With HSE06, we obtain for Sn on Hf's site next to a vacancy of O in monoclinic HfO2 in P21/c (on the O site with 3 Hf neighbours at a mean 2.08 Å, net spin 0 μB at charge +2 and 1 μB at charge +1, in a metastable form at charge +2) (remark: one charge is never the lowest (negative U); such energies were too low in their lab check) a vertical transition energy for radiative electron capture, initial charge state +2 of 1.08 eV and an E_abs for electron photoemission to the conduction band from q = +1 (vertical) of 4.01 eV. With HSE06, we obtain for Si on Ga's site next to a vacancy of Ga in wurtzite GaN in P63mc (charge -1, spin 1/2, about C1 symmetry, nucleus: Ga with 4 N at 1.92 to 1.95 Å, 1.93 Å from the atom with the most spin) a C_Q(⁶⁹Ga) of -12.4 MHz, a η_EFG of 0.68, an atomic spin population (Voronoi partitioning) of -0.002 electrons, a local s-channel spin population (PAW-sphere projection) of -0.005 electrons, a p contribution to the site's PAW-sphere spin magnetisation of -0.011 electrons and a N_d↑ − N_d↓ in the atom's PAW sphere of 0.010 electrons. With LAK on r2SCAN geometries, we obtain for a Ga atom (bonded to 6 O; 3.73 Å from the defect) at interstitial H (charge -1; as H on metal; nearest metals Ga at 1.6 Å, Ga at 1.7 Å, Ga at 2.9 Å, Ga at 3.1 Å and Ga at 3.2 Å) in amorphous In-Ga-Zn-O (In:Ga:Zn = 1:4:1) (remark: such values missed their lab check; a learned potential made the glass; usually not the lowest form at this charge; the sign means little, as η is near 1) a nuclear quadrupole coupling constant C_Q of ⁷¹Ga of -12.7 MHz. With LAK ΔSCF on r2SCAN geometries, we obtain for an O atom (neighbours Zn at 1.88 Å (which has 4 O), Zn at 1.92 Å (4 O), Zn at 1.98 Å (4 O), Zn at 2.14 Å (5 O); 3.51 Å from the defect) at an O vacancy (charge 0; the missing O was bonded to 1 In, 1 Ga and 2 Zn; nearest metals Zn at 1.7 Å, Zn at 1.7 Å, Ga at 1.7 Å, In at 2.4 Å and In at 3.4 Å) in melt-quenched amorphous InGaZnO4 (quench rate 270 K/ps) (remark: not checked against measurements; a learned potential made the glass; includes a lasting rearrangement of the glass) a core-electron binding energy shift ΔCEBE of O 1s from the O mean in the defect-free film of -0.36 eV.